compound  symmetry  theory  result
Pd4Tm3Ge4  Immm, No. 71  r2SCAN meta-GGA  average net Bader charge per Tm atom 1.66 e; average net Bader charge per Pd atom -0.70 e; average net Bader charge per Ge atom -0.55 e
Ir2MgSi  Cmcm, No. 63  r2SCAN meta-GGA  average net Bader charge per Mg atom 1.63 e; average net Bader charge per Ir atom -1.44 e; average net Bader charge per Si atom 1.25 e
Sc8C3ON3  R-3m, No. 166  r2SCAN meta-GGA  average net Bader charge per Sc atom 1.75 e; average net Bader charge per C atom -2.05 e; average net Bader charge per O atom -1.47 e; average net Bader charge per N atom -1.89 e
Zr2Hf3  Cmcm, No. 63  r2SCAN meta-GGA  average net Bader charge per Hf atom -0.28 e; average net Bader charge per Zr atom 0.42 e
PdK2Po2  Immm, No. 71  r2SCAN+rVV10  average net Bader charge per K atom 0.77 e; average net Bader charge per Pd atom -0.34 e; average net Bader charge per Po atom -0.60 e
HfTiN  Pmn21  r2SCAN meta-GGA  average net Bader charge per Hf atom 0.85 e; average net Bader charge per Ti atom 1.16 e; average net Bader charge per N atom -2.01 e
Sn6PdSr2  P-3m1, No. 164  r2SCAN meta-GGA  average net Bader charge per Sr atom 1.35 e; average net Bader charge per Pd atom -0.75 e; average net Bader charge per Sn atom -0.33 e
MoWTeSe3  P-6m2, No. 187  r2SCAN+rVV10  average net Bader charge per W atom 1.19 e; average net Bader charge per Mo atom 0.85 e; average net Bader charge per Te atom -0.29 e; average net Bader charge per Se atom -0.58 e
YInS3  Ama2  r2SCAN+rVV10  average net Bader charge per Y atom 2.06 e; average net Bader charge per In atom 1.34 e; average net Bader charge per S atom -1.13 e
WP4O12  C2/c, No. 15  r2SCAN+U  average net Bader charge per W atom 2.68 e; average net Bader charge per P atom 3.87 e; average net Bader charge per O atom -1.51 e
AlTi2Si2  P4/mbm, No. 127  r2SCAN meta-GGA  average net Bader charge per Ti atom 1.23 e; average net Bader charge per Al atom 1.43 e; average net Bader charge per Si atom -1.94 e
Ba2PdSi  Amm2  r2SCAN meta-GGA  average net Bader charge per Ba atom 1.13 e; average net Bader charge per Pd atom -1.30 e; average net Bader charge per Si atom -0.96 e